{"compound": "transition state of the gas-phase protolysis Ru(C2H5)Cp(CO)2 + CH3OH → Ru(CH3O)Cp(CO)2 + C2H6", "system": "S = 0 pathway, step 2 of 2", "method": "ωB97X-D3(BJ)", "Ru-C distance (bond that the reaction breaks) [Å]": 3.58, "Ru-C Mayer bond order (bond that the reaction breaks)": 0.03, "H-O distance (bond that the reaction breaks) [Å]": 2.83, "H-O Mayer bond order (bond that the reaction breaks)": 0.00, "Ru-O distance (bond that the reaction forms) [Å]": 2.45, "Ru-O Mayer bond order (bond that the reaction forms)": 0.06}